Computed values

Crystal, Space group, Method, V/N [A^3/atom]
MnTcO3, "R32, #155", HSE, 11.2